Compound & Symmetry & System & Method & Computed band gap [eV] \\
\hline
Y6In2C & Fm-3m, #225 & (111) surface, 22.4 Å slab & HSE06 hybrid DFT & 0.00 \\
MgSiPAs & Cc & - & DFT-LDA & 1.13 \\